First-principles data

Na2Pb2O3 (C2/m, No. 12) / r²SCAN+rVV10 / mdh*: 4.4 m0 / hole effective density of states (Nv) at 300 K: 2.3e+20 per cm³ / energy offset between the first and second valence bands: 1.14 eV
SrRhAgP (P4/nmm) / r2SCAN / C_abs/V of a small sphere in water (400–700 nm): 28 μm²/μm³ / C_abs/V of a small sphere in water (700–1350 nm): 7.2 μm²/μm³